| crystal | system | functional | remark | ²⁵Mg nuclear quadrupole coupling constant [MHz] | ηQ | atomic spin population (Voronoi partitioning) [electrons] | integrated s spin density inside the atomic PAW sphere [electrons] | p-projected spin magnetization within the atom's PAW sphere [electrons] |
|---|---|---|---|---|---|---|---|---|
| MgO | pair made of a Ga-for-Mg substitution and interstitial H, charge -1, spin 1/2, about C3v symmetry, nucleus: Mg with 6 O at 1.94 to 2.13 Å, 4.21 Å from the atom with the most spin, mean of 3 alike | HSE | this charge is never the stable one | -9.89 | 0.02 | 0.003 | 0.001 | 0.001 |